Calculated properties

We ran r2SCAN+rVV10 on a shorted capacitor of polar (Pca21) Hf0.5Zr0.5O2 (001) between Ni(001) electrodes (8 cation planes thick, ordered alloy, fcc Ni strained to fit the film, abrupt single-domain model, polarization counted from cubic fluorite, at the interface that the polarization points toward) (remark: not checked against measurements) and found that its areal number density of film O to electrode Ni contacts is 9.5 per nm², its shortest O(film)–Ni(electrode) distance is 1.97 Å, its ⟨d⟩ of O(film)–Ni(electrode) contacts is 2.02 Å, its areal number density of film Hf to electrode Ni contacts is 13.3 per nm², its shortest Hf(film)–Ni(electrode) distance is 2.55 Å and its ⟨d⟩ of Hf(film)–Ni(electrode) contacts is 2.86 Å.